Computed values

formula & system & functional & remark & total ionization cross section at an incident electron energy of 12 eV [Å²] & total ionization cross section at an incident electron energy of 15 eV [Å²] & total ionization cross section at an incident electron energy of 20 eV [Å²] & total ionization cross section at an incident electron energy of 30 eV [Å²] & total ionization cross section at an incident electron energy of 50 eV [Å²] & total ionization cross section at an incident electron energy of 70 eV [Å²] \\
\hline
gaseous HOCH2CH2OH & name: ethylene glycol & binary-encounter-Bethe (BEB) theory on G0W0 levels//ωB97X-D3(BJ) & not checked against measurements & 0.132 & 0.809 & 2.58 & 5.59 & 8.44 & 9.30 \\
gaseous CoH2F & name: fluorodihydridocobalt & binary-encounter-Bethe (BEB) theory on G0W0 levels//ωB97X-D3(BJ) & not checked against measurements; a ground state's spin is unsure; a species has a lower, rearranged form & 0.128 & 0.651 & 1.88 & 3.60 & 5.24 & 5.87 \\
gaseous CuCl2 & name: copper dichloride & binary-encounter-Bethe (BEB) theory on G0W0 levels//ωB97X-D3(BJ) & not checked against measurements & 0.0602 & 1.21 & 3.36 & 6.24 & 8.75 & 9.40 \\
gaseous LaCl3(NMe3) & name: trichloro(trimethylamine)lanthanum & binary-encounter-Bethe (BEB) theory on G0W0 levels//ωB97X-D3(BJ) & not checked against measurements & 0.959 & 4.56 & 10.6 & 19.0 & 25.8 & 27.0 \\
gaseous BMe3(OH2) & name: aquatrimethylboron & binary-encounter-Bethe (BEB) theory on G0W0 levels//ωB97X-D3(BJ) & not checked against measurements & 0.353 & 1.82 & 5.23 & 10.1 & 14.0 & 14.8 \\
gaseous WOF4(OMe2) & name: (dimethyl ether)tetrafluorooxotungsten & binary-encounter-Bethe (BEB) theory on G0W0 levels//ωB97X-D3(BJ) & not checked against measurements & 0.00350 & 0.448 & 3.34 & 8.86 & 14.5 & 16.7 \\
gaseous SiCl3(NSi2H6) & name: trichloro(disilylamino)silane & binary-encounter-Bethe (BEB) theory on G0W0 levels//ωB97X-D3(BJ) & not checked against measurements & 0.165 & 2.69 & 8.46 & 16.3 & 22.1 & 22.9 \\
gaseous La(OAc)3 & name: tris(acetato)lanthanum & binary-encounter-Bethe (BEB) theory on Hartree-Fock orbitals with an ωB97M-V threshold & not checked against measurements & 0.578 & 2.19 & 6.54 & 14.4 & 22.2 & 24.8 \\
gaseous IF2 & name: iodine difluoride & binary-encounter-Bethe (BEB) theory on G0W0 levels//ωB97X-D3(BJ) & not checked against measurements & 0.0819 & 0.540 & 1.89 & 4.02 & 6.04 & 6.71 \\
gaseous CH2(SiCl3)2 & name: bis(trichlorosilyl)methane & binary-encounter-Bethe (BEB) theory on G0W0 levels//ωB97X-D3(BJ) & not checked against measurements & 0.0415 & 2.95 & 9.83 & 19.2 & 26.5 & 27.7 \\
gaseous SnH(OMe)3 & name: hydridotrimethoxotin & binary-encounter-Bethe (BEB) theory on G0W0 levels//ωB97X-D3(BJ) & not checked against measurements & 0.503 & 2.03 & 5.93 & 11.8 & 17.0 & 18.3 \\
gaseous Si(OMe)3(OtBu) & name: (tert-butoxy)trimethoxysilane & binary-encounter-Bethe (BEB) theory on G0W0 levels//ωB97X-D3(BJ) & not checked against measurements & 0.446 & 2.83 & 9.17 & 19.0 & 27.7 & 30.0 \\